Q: What does PET-OMAD-S (machine-learned potential) give for In3AlAs4 (P3m1) (+0.75% biaxial strain in the (0001) plane)?
A: The lowest Γ-point phonon frequency excluding acoustic modes (imaginary reported as negative) is 35.44 cm-1.

Task: estimate the LDA result for rock-salt CaO (Fm-3m) (+1.6% uniaxial strain along [110], other dimensions held).
Answer: strain-induced change in total energy 2.439 meV/atom and uniaxial normal stress (compression negative) 3.694 GPa

Q: What does HSE06 give for SnSb2O6 (C2/c)?
A: The conduction-band effective mass is 0.45 m_e.

Task: estimate the r2SCAN result for Y3Au3Ag3Al2Ga (Imm2) (remark: without LO-TO splitting).
Answer: ω_max(Γ) 220 cm-1

Task: estimate the r2SCAN result for Cs2HgGeSe4 (I-42m) (-3.6% uniaxial strain along [110]).
Answer: strain-induced change in total energy 2.282 meV/atom and uniaxial normal stress (compression negative) -0.614 GPa

Q: What does LDA give for L12 Ni3Ge (+1.6% uniaxial strain along [111])?
A: The average volume per atom is 11 A^3/atom.

Task: estimate the r2SCAN result for CdTiTeO6 (P312) (on the lattice of MgTiTeO6).
Answer: mean distance to the closest neighbouring atom 1.941 Å and average distance from the Cd site to its 6 nearest neighbors 2.233 Å

Q: What does PBEsol give for AlHI (Immm)?
A: The density is 3.634 g/cc, the mean distance to the closest neighbouring atom is 2.174 Å, the a-axis length is 4.499 Å, the b lattice parameter is 4.541 Å, the unit-cell parameter c is 13.86 Å and the average distance from the Al site to its 9 nearest neighbors is 3.049 Å.

Task: estimate the TASK result for Cd3ZnSTe3 (Amm2).
Answer: directionally averaged hole effective mass (harmonic mean) 0.297 m_e

Q: What does PET-OMAD-S (machine-learned potential) give for MgBeZn2Se4 (R3m) (on the lattice of MgBeZn2S4) (remark: without LO-TO splitting)?
A: The ω_max(Γ) is 596 cm-1.

Task: estimate the GW (G0W0@r2SCAN) result for zinc-blende magnesium selenide.
Answer: calculated band gap 4.5 eV
Experimentally, it has a band gap of 4.05 eV (zinc blende, 300 K).

Task: estimate the PET-OMat-S (machine-learned potential) result for HfPdAgCd (F-43m).
Answer: average volume per atom 18 A^3/atom